First-principles data

1. tetragonal BaO$_{2}$ (I4/mmm), substitutional Na on the Ba site (NaBa), on 1 of 8 sublattice sites: vdW-DF2 (remark: doubtful: it includes the strain energy of another functional's geometry) energy of substitution 3.90 eV